crystal, space group, case, functional, remark, result
AuCu2In4, -, "thin (100)-oriented layer, about 11 Å thick (on the ordered crystal's own axes), with Sn for the outermost In", HSE06, doubtful, electron work function 4.39 eV
Zr2PS2, R-3m, "Cl substituting for S, 1 in 14", rev-vdW-DF2, doubtful: it includes the strain energy of another functional's geometry, substitution energy E_sub -0.41 eV
Cr3Al4, I4/mmm, "(100) slab, 6.0 Å film", AM05, doubtful: it includes the strain energy of another functional's geometry, surface energy 2.49 J/m^2
Pb2CdSnSe4, R3m, "(11-20) slab, 8.4 Å film", LDA, -, CBM depth below vacuum 4.02 eV
ordered Mg0.125Cd0.125Zn0.75O, Pm, "S_O center (site 5 of 8), 1 in 16", Hartree-Fock, -, calculated largest E_g near the Fermi energy 9.989 eV; calculated E_LUMO − E_HOMO 9.989 eV
Nb6Mn3O11, P-3m1, "neutral V_O center (next to 4 Nb), 40-atom cell", r2SCAN, "not the ground state; doubtful: the moment doesn't fit the electron count, so bands are partly filled on this k-mesh", calculated E_LUMO − E_HOMO 0.000 eV
Ti2CuAl4, R3m, -, r2SCAN, -, "near-Fermi-level density of states (DOS, window half-width ≈ 0.2 eV) 0.738 states/eV per atom"
AuSnSb, F-43m, -, MACE-MPA-0 (machine-learned potential), -, atomic volume 27.0 Å³ per atom
V2Pt3, I4/mmm, "Pd_Pt center (next to 8 Pt and 4 V), 1 in 15", PET-OMat-S (machine-learned potential), -, substitution energy E_sub 0.36 eV
Y4IrAg3, P4/mmm, "(110) surface, 7.4 Å film", r2SCAN, -, mean nearest-neighbour distance 2.968 Å; extent of the slab's atomic coordinates along the surface normal 5.141 Å; minimum nearest-neighbour distance 2.762 Å
CaO2, -, "(001) film, about 14 Å thick", LDA, -, calculated lowest direct bandgap 1.984 eV
WAs2, C2/m, "(010) surface, 4.9 Å film", HSE06, doubtful: it includes the strain energy of another functional's geometry, surface energy 1.60 J/m^2